DFT results

Co$_2$Ru$_2$Ir$_5$ (space group P$\bar{1}$) was studied in DFT-r2SCAN, where its total magnetic moment per atom equals 0.00 μB/atom.
Within DFT-r2SCAN, Tl2Zn3TcF12 (space group R-3m) is found to have a total magnetic moment per atom of 0.17 μB/atom.
MgPt2O6 (space group P-31m) was studied in DFT-r2SCAN, where its total magnetic moment per atom equals 0.22 μB/atom.
Within DFT-r2SCAN, La4PdSi3 (space group Pmm2) is found to have a total magnetic moment per atom of 0.01 μB/atom.
Within r2SCAN+U, LaNiO$_2$ (space group P4/mmm) is found to have a total magnetic moment per atom of 0.00 μB/atom.
Within DFT-r2SCAN, Ir2NiSi (space group I4/mcm) is found to have a total magnetic moment per atom of 0.13 μB/atom.
Within DFT-r2SCAN, La5Mg4Ag (space group P4/mmm) is found to have a total magnetic moment per atom of 0.03 μB/atom.
K$_2$AgFeCl$_6$ (space group P2$_1$/c) was studied in r2SCAN+U+rVV10, where its total magnetic moment per atom equals 0.00 μB/atom.
Within DFT-r2SCAN, Co$_5$FeS$_8$ (space group F$\bar{4}$3m) is found to have a total magnetic moment per atom of 0.07 μB/atom.
Within DFT-r2SCAN, 6H-perovskite Ba$_3$BiRu$_2$O$_9$ is found to have a total magnetic moment per atom of 0.00 μB/atom.
RbCoRu$_2$O$_8$ (space group C2/m) was studied in r2SCAN+U, where its total magnetic moment per atom equals 0.00 μB/atom.
V5O12 (space group C2) was studied in r2SCAN+U, where its total magnetic moment per atom equals 0.00 μB/atom.
Within DFT-r2SCAN, MnRh$_2$Ir (space group P4/mmm) is found to have a total magnetic moment per atom of 0.00 μB/atom.
Within r2SCAN+U, U4PuO10 (space group R-3m) is found to have a total magnetic moment per atom of 0.80 μB/atom.
SrCoN3 (space group Cmcm) was studied in DFT-r2SCAN, where its total magnetic moment per atom equals 0.00 μB/atom.
PdSc$_3$O$_6$ (space group R$\bar{3}$) was studied in DFT-r2SCAN, where its total magnetic moment per atom equals 0.00 μB/atom.
MnRu2 (space group Cmcm) was studied in DFT-r2SCAN, where its total magnetic moment per atom equals 0.00 μB/atom.
NaNi$_3$O$_6$ (space group C2/m) was studied in r2SCAN+U, where its total magnetic moment per atom equals 0.10 μB/atom.
SrAg2PuF8 (space group Pmmm) was studied in r2SCAN+U, where its total magnetic moment per atom equals 0.00 μB/atom.
Within DFT-r2SCAN, YbIr$_2$ (space group Fd$\bar{3}$m) is found to have a total magnetic moment per atom of 0.00 μB/atom.
Within r2SCAN+rVV10, C$_{16}$H$_{16}$CuN$_2$O$_{10}$ (space group P$\bar{1}$) is found to have a total magnetic moment per atom of 0.02 μB/atom.
ScZr$_2$Fe (space group Pnma) was studied in DFT-r2SCAN, where its total magnetic moment per atom equals 0.00 μB/atom.
CeYAc2O6 (space group P21/c) was studied in r2SCAN+U, where its total magnetic moment per atom equals 0.10 μB/atom.
MgHf$_2$Zn$_6$ (space group P6/mmm) was studied in DFT-r2SCAN, where its total magnetic moment per atom equals 0.00 μB/atom.